| Formula | Space group | System | Method | Remark | Result |
|---|---|---|---|---|---|
| aqueous [Ga(C6H5O3)(H2O)4]²⁺ | - | octahedral, singlet, ligand bound by 1 carbonyl O and 1 phenolic O; ligand, in any protonation state: maltolate | ωB97M-V/SMD//B3LYP-D4 with no outer waters | - | q_IAO(Ga) 1.37 e; intrinsic atomic orbital charge on the maltolate ligand -0.32 e; average IAO charge per water ligand 0.24 e; net atomic charge of the most positive H from IAO population analysis 0.456 e |
| otherwise H-terminated Si(111) | - | reaction B2H6(g) → BH3* + BH3(g) (dissociative adsorption) at two neighbouring top atoms (bare Si and bare Si), 1.15 nm² cell | RPBE//r2SCAN+rVV10 | not checked against measurements | adsorption energy before reaction, E(adsorbed) − E(separated) 0.13 eV; net reaction energy including product desorption, from separated reactants to separated products 0.85 eV |
| isolated N⁰–Sr⁰ atom pair | - | lowest electronic state found, head-on collision, by centre-of-mass energy | scalar-relativistic r2SCAN | not checked against measurements | classical turning point at 1000 eV 0.4111 Å; classical turning point at 3000 eV 0.2633 Å |
| Cu(111) with adsorbed CCCO | - | - | optB88-vdW//rev-vdW-DF2 | the same calculation in rev-vdW-DF2 missed its lab check | formation energy (gas-phase references: CH4, H2O, H2) 6.26 eV |
| F⁻ formation from gas-phase HfF4(PH3)⁻ by neutral loss of HfF3(PH3) | - | - | ωB97M-V//ωB97X-D3(BJ) | not checked against measurements | ΔE_diss(0 K) 3.82 eV |
| gaseous In(OiPr)2 | - | name: diisopropoxoindium | ωB97M-V//ωB97X-D3(BJ) | - | contribution of indium 5s atomic orbitals to the molecular orbital holding the excess electron in the relaxed anion 42 %; contribution of oxygen 2p atomic orbitals to the molecular orbital holding the excess electron in the relaxed anion 26 %; contribution of indium 5p atomic orbitals to the molecular orbital holding the excess electron in the relaxed anion 22 %; rms radius of the added electron's orbital at the anion equilibrium geometry 2.1 Å |
| bare Ru(0001) | - | tricarbonyl(trimethylenemethane)ruthenium adsorbed on a full inhibitor layer of trimethylamine (bound by NMe3 → C3H8N* + ½ H2; 3.2 per nm²), less one molecule per cell,, 1.57 nm² cell | r2SCAN+rVV10 | it binds more strongly between the inhibitors | shortest distance from the molecule's H to the surface's Ru 3.02 Å; z-position of the precursor Ru relative to the top heavy atom of the undisturbed layer 2.1 Å; Q_Bader(adsorbate) -0.09 e |
| CH3OH* → CH3O* + H* on Ir(211) | - | - | RPBE//rev-vdW-DF2 | not checked against measurements | ΔEr (each adsorbed species calculated separately) -0.69 eV |
| HN(CH3)2 adsorbed on Si-terminated tetragonal WSi2(112) | - | - | detailed balance with unit sticking on optB88-vdW//rev-vdW-DF2 | the same calculation in rev-vdW-DF2 missed its lab check on binding energies | log₁₀ of the desorption rate coefficient in s⁻¹ at 200 °C 2.6; log₁₀ of the desorption rate coefficient in s⁻¹ at 300 °C 5.0; log₁₀ of the desorption rate coefficient in s⁻¹ at 400 °C 6.7 |
| OH-terminated α-quartz SiO2(0001) (geminal silanols, 9.7 OH/nm²) | - | etch step (*O)SiF3 + H2S(g) → *OH + SiF3(SH)(g) (H2S breaking the last Si-O back bond; once the site has reacted with 1 HF), 1.44 nm² cell | transition-state theory on HSE06-D3(BJ)//r2SCAN+rVV10 with a ωB97M-V cluster correction | r2SCAN+rVV10 missed its lab check on barriers | log10 of the reaction rate per free site in s⁻¹ from the gas phase at 1 Torr and 25 °C -26.9; log10 of the reaction rate per free site in s⁻¹ from the gas phase at 1 Torr and 250 °C -15.0; log10 of the reaction rate per free site in s⁻¹ from the gas phase at 1 Torr and 600 °C -8.5; log10 of the forward rate constant (s⁻¹) at 25 °C, starting from the adsorbed reactant -23.3; log10 of the forward rate constant (s⁻¹) at 250 °C, starting from the adsorbed reactant -8.8; log10 of the forward rate constant (s⁻¹) at 600 °C, starting from the adsorbed reactant -1.0 |
| 4H-CSi | P6_3mc | Nb on the Si site, on the quasi-cubic site of Si, net spin 1 μB at charge 0 and 2 μB at charge -1 | DD-r2SCAN | - | (-1/0) CTL above the VBM 2.94 eV; (-1/0) CTL below the CBM 0.56 eV |
| baddeleyite (O2Zr) | - | vacancy–Cl complex (V_O–Cl_O), charge +3, on the O site with 3 Zr at 2.05 to 2.16 Å, atom: O with 4 Zr at 2.03 to 2.33 Å, 3.0 Å from the defect | r2SCAN ΔSCF | such values missed their lab check | oxygen 1s core-electron binding energy minus its value at the same site in the defect-free lattice 0.95 eV; ΔEB(O 1s) relative to the perfect-crystal O site average 1.17 eV; initial-state O 1s binding-energy shift with respect to the corresponding site in the pristine crystal 0.92 eV; core-hole screening component of the oxygen 1s XPS chemical shift vs. the same crystallographic site in the defect-free crystal 0.03 eV |
| interstitial Ga in amorphous Si4O5N2 | - | mean over cells' lowest sites | PBEsol on r2SCAN geometries | not checked against measurements; a learned potential made the glass; charge or spin leaves the guest in some cells; inside a band | (+2/+3) CTL above the VBM -0.21 eV |
| monoclinic GaInO4Zn | P2/m | vacancy–Si complex (V_In–Si_Ga), Ga and Zn ordered in rows, charge -2, on the In site with 6 O at 2.15 to 2.21 Å, atom: O with 1 Zn at 1.89 Å and 2 In at 2.05 to 2.06 Å, 2.4 Å from the defect | r2SCAN ΔSCF | such values missed their lab check | oxygen 1s core-electron binding energy minus its value at the same site in the defect-free lattice -1.52 eV; ΔEB(O 1s) relative to the perfect-crystal O site average -1.75 eV; initial-state O 1s binding-energy shift with respect to the corresponding site in the pristine crystal -1.66 eV; core-hole screening component of the oxygen 1s XPS chemical shift vs. the same crystallographic site in the defect-free crystal 0.14 eV |
| bare W(110) | - | reaction Hf(NEtMe)4 → C12H31HfN4* + H* (by C-H scission; Hf(NEtMe)4 = tetrakis(ethylmethylamido)hafnium) at a full inhibitor layer of trimethoxy(propyl)silane (bound by Si(nPr)(OMe)3 → SiC5H13O2* + CH2O* + ½ H2; 2.0 per nm²), 1.48 nm² cell, gas at 10 Pa | transition-state theory on r2SCAN+rVV10 | not checked against measurements; a product has no bond to the surface, and might desorb; an unconfirmed saddle; assumes that the H is carried off; the inhibitors move aside, over an unknown barrier; with estimated vibrations | log10(r_net / s⁻¹) per site at 150 °C, competing reactions neglected -13.1; log10(r_net / s⁻¹) per site at 250 °C, competing reactions neglected -12.0; log10(r_net / s⁻¹) per site at 350 °C, competing reactions neglected -11.2 |
| the reaction Al(Me-amd)(CH3)2* → Al(CH3)2* + Me-amd* on Al-terminated RuAl(100) | - | Me-amd: N,N'-dimethylacetamidinate | harmonic transition-state theory on RPBE//rev-vdW-DF2 | - | log10 of the rate constant of the forward reaction in s⁻¹ at 200 °C 10.0; log10 of the rate constant of the forward reaction in s⁻¹ at 300 °C 10.9; log10 of the rate constant of the forward reaction in s⁻¹ at 400 °C 11.5; log10 of the reverse rate constant in s⁻¹ at 300 °C, per site at unit coverages 4.7; log10 of the reactive sticking coefficient at 300 °C -12.5 |
| wurtzite Al0.67Sc0.33N with Ca on 8.33% of the cation sites and Si on 8.33% of the cation sites | - | stress-free, one quasi-random Al24Sc16Si4Ca4N48 cell | r2SCAN+rVV10 | - | static dielectric constant perpendicular to c at fixed strain 10.07; static k value along c at fixed strain 13.60 |
| the gas-phase dissociative ionization e⁻ + Mo(CO)5(OH2) → Mo(CO)4(OH2) + CO⁺ + 2 e⁻ | - | - | PBE0-D3(BJ)//ωB97X-D3(BJ) | not checked against measurements | thermochemical reaction threshold ΔE(0 K) 15.51 eV |
| a-In-Ga-O (cation ratio In:Ga = 1:1) | - | O atom (bonded to 2 In and 1 Ga; to 2 In and 2 Ga without the defect; 3.91 Å from the defect) at interstitial H (charge +1; as a hydroxyl; nearest metals In at 2.7 Å, In at 2.7 Å, Ga at 2.8 Å, In at 2.8 Å and In at 2.9 Å) | r²SCAN | such values missed their lab check; a learned potential made the glass; includes a lasting rearrangement of the glass | nuclear quadrupole coupling constant C_Q of ¹⁷O 4.92 MHz; ηQ 0.44 |
| polar orthorhombic (Pca21) HfO2 with Y on 6.25% of the cation sites and Ta on 6.25% of the cation sites | - | (001) film at -2% biaxial strain, one quasi-random Hf28Y2Ta2O64 cell, single domain, axis 1 the long one and 3 along the polarization as counted from fluorite | r²SCAN | not checked against measurements | d33,f (clamped film, out-of-plane) -1.57 pm/V |
| adsorbate-free Mo (110) facet | - | surface Mo atom (bonded to H and 10 Mo, and to Ta of the adsorbate; 0.1 Å above the adsorbate-free surface's top heavy atom) beside intact adsorbed Ta(NMe2)5, coverage 0.89 per nm² | r2SCAN on r2SCAN+rVV10 geometries | partly dissociated, with a bond stretched by over 18%; at best metastable, as a reacted form is lower | Bader atomic charge q(Mo) in the electronic ground state 0.02 e; net Bader charge of the core-ionized molybdenum atom, core-hole charge included -0.42 e |
| free-standing (111) slab of polar orthorhombic (Pca21) Hf0.5Zr0.5O2 with 4 cation layers | - | polar axis c, Hf and Zr in alternate planes, bare | r2SCAN+rVV10 | not checked against measurements | mean d(M–O_2c) at the P⁺ surface 2.05 Å; average Bader charge on O atoms bonded to 2 cations at the positively polarized surface -1.30 e; mean d(M–O_3c) at the P⁺ surface 2.15 Å; average Bader charge on O atoms bonded to 3 cations at the positively polarized surface -1.34 e; mean d(M–O_4c) at the P⁺ surface 2.18 Å; average Bader charge on O atoms bonded to 4 cations at the positively polarized surface -1.35 e |
| pristine NiAl (110) facet | - | intact adsorbed MoO2Cl2, coverage 1.08 per nm² | r2SCAN on r2SCAN+rVV10 geometries | - | adsorbate-modified work function 5.17 eV |
| cubic V | Im-3m | (111) top surface, current along [10-1], single crystal with fully diffuse surfaces | r2SCAN + a Boltzmann size-effect model | not checked against measurements; the mean free path is too short for Boltzmann transport to be reliable | ρ(295 K) of a square wire, w = h = 5 nm 35.9 micro-ohm cm; ρ(295 K) of a square wire, w = h = 10 nm 32.6 micro-ohm cm; ρ(295 K) of a square wire, w = h = 20 nm 31.0 micro-ohm cm |
| ferroelectric orthorhombic HfO2 | - | Mg interstitial, in the growth that favours it most, with chemical potentials relative to the elements of -0.31 eV for Mg | r2SCAN with HSE06 band edges + a polaron self-interaction correction | a lower state may be missing; not checked against measurements | E_form at the VBM (q = +1) 0.14 eV |
| cubic HfN | Fm-3m | Mo interstitial | PBEsol on r2SCAN geometries | not checked against measurements | heat of solution of Mo from bulk molybdenum 10.69 eV |
| As in place of one Nb atom 3.3 Å below the Si-terminated NbSi2(10-12) surface | - | - | RPBE on rescaled rev-vdW-DF2 geometries | the same calculation in rev-vdW-DF2 missed its lab check on pure metals; metastable, as a structure with a displaced host atom lies lower; reference state: metastable, as a structure with a displaced host atom lies lower | segregation energy relative to the equivalent site 4.1 Å below the surface (negative if this site is favored) -0.26 eV |
| gaseous SiH2(NMe2)2 | - | name: bis(dimethylamino)silane | ωB97X-D3(BJ) | - | ZPE 5.003 eV |
| Ti vacancy in a stack of monoclinic ZrO2(010) between TiN(001) electrodes with 5.5 more O per nm² | - | 4.3 Å inside the electrode from interface 1, at a site bonded to 6 N, 9.2×10¹³ per cm² | LAK | one site in one model; only its sign was checked against measurements | electron barrier shift (positive for an increase in effective work function) 0.02 eV |
| interstitial H at the coincidence interface of C54 TiSi2(001) with Si-terminated 3C-SiC(111) | - | most stable site, one solute atom per 0.59 nm², matched at 3:7 surface cells, rotated by 10.7°, SiC strained by 1.6% and 1%, with a the shortest axis and c the longest | r²SCAN | an idealized interface, with no sites tried inside the SiC | distance between the hydrogen solute and its closest titanium neighbor 1.81 Å; distance between the hydrogen solute and its closest silicon neighbor 2.22 Å; Bader charge of solute H -0.56 e; atomic volume of the H solute (Voronoi) 8.5 Å3 |
| CH3Cl adsorbed on Rh(111) | - | - | optB88-vdW//rev-vdW-DF2 | the same calculation in rev-vdW-DF2 missed its lab check on binding energies | Gibbs free energy change on adsorption (harmonic) at 200 °C and 10 Pa 0.46 eV; Gibbs free energy change on adsorption (harmonic) at 300 °C and 10 Pa 0.67 eV; Gibbs free energy change on adsorption (harmonic) at 400 °C and 10 Pa 0.88 eV |
| adsorbate-free InP(111)A in its (2×2) phase | - | reaction Zn(C2H5)2(g) → ZnC2H5* + C2H5* (dissociative adsorption; ZnC2H5 goes to the P atom and C2H5 to the In atom) at two bonded surface atoms (bare In and bare P), 1.80 nm² cell | ωB97M-V//r2SCAN+rVV10 | r2SCAN+rVV10 missed its lab check on barriers | ΔE‡ (from the adsorbed state) 0.17 eV; relative energy of the transition state (zero = separated reactants) -0.60 eV; reverse barrier 1.44 eV; overall barrier height, largest energy difference between any state and a later, higher one 0.17 eV |